First-principles data

r²SCAN+rVV10 predicts that the reaction Si2H6(g) → SiH3* + SiH3* (dissociative adsorption; SiH3 goes to the N atom and SiH3 to the Ga atom) at two bonded surface atoms (bare Ga and bare N) on pristine GaN(11-20) (lateral cell size 1.14 nm²) (remark: charges from the smooth valence density) has a total Bader charge of the atoms that came from the gas (after the step, with any gaseous product gone) of 0.68 e.
r²SCAN+rVV10 gives the etch step COF2(g) → COF (on 1 Ga and 1 O) + F (on 2 Zn), with the surface's O-Ga and In-O formed (COF2 breaking its C-F bond) on bare surface of noncrystalline InGaZnO4 (1.16 nm² slab model) (remark: one patch of a glass that a learned potential made; the saddle covers only a later part of the step; charges from the smooth valence density) a total Bader charge of the gas-derived atoms at the transition state of -0.20 e.
r²SCAN+rVV10 gives the etch step *GeF3 + HF(g) → *GeF3-F + H (on 1 O) (HF splitting its H-F bond; once the site has reacted with 3 HF) on clean rutile-type GeO2(110) (1.07 nm² slab model) (remark: sensitive to the slab's thickness; charges from the smooth valence density) a net Bader charge on the atoms originating from the gas, with the products adsorbed of -0.05 e.
r²SCAN+rVV10 predicts that the etch step *GaF2 + F2(g) → *GaF2-F + F (on 1 P), where F is shared with Ga (F2 splitting its F-F bond; once the site has reacted with 2 F2) on clean GaP(110) (1.25 nm² slab model) (remark: a surface atom is also pulled from its site; charges from the smooth valence density) has a net Bader charge on the atoms originating from the gas, with the products adsorbed of -1.54 e.
r²SCAN+rVV10 predicts that the etch step (*O)3Si(OH) + H2O(g) → (*O)2Si(OH)2 + *OH (H2O breaking the Si-O back bond) on non-crystalline SiO2 with free OH at an areal density of 1.4 nm⁻² (Si site with initial Si-O bond lengths of 1.62, 1.63, 1.65 and 1.66 Å, cleavage of the 1.66 Å bond, 1.45 nm² surface cell) (remark: one patch of a glass that a learned potential made; one site of one small amorphous model; the surface is metastable, as it has a lower form; charges from the smooth valence density) has a net Bader charge on the atoms originating from the gas, with the products adsorbed of -0.12 e.
r²SCAN+rVV10 predicts that the etch step (*C)2(*CH)CH + HF(g) → (*C)2CHF + *CH2 (HF breaking the C-C dimer bond) on (2×1)-reconstructed diamond(100) surface, each dimer carbon bonded to a single H (1.01 nm² slab model) (remark: charges from the smooth valence density) has a total Bader charge of the gas-derived atoms at the transition state of -0.57 e and a net Bader charge on the atoms originating from the gas, with the products adsorbed of -0.56 e.
r²SCAN+rVV10 gives the etch step *NH + HI(g) → I (on 1 Al) + *NH-H (HI splitting its H-I bond) on F/H-terminated AlN(10-10) (one F per surface Al, one H per surface N) (0.93 nm² slab model) (remark: charges from the smooth valence density) a total Bader charge of the gas-derived atoms at the transition state of -0.18 e and a net Bader charge on the atoms originating from the gas, with the products adsorbed of -0.24 e.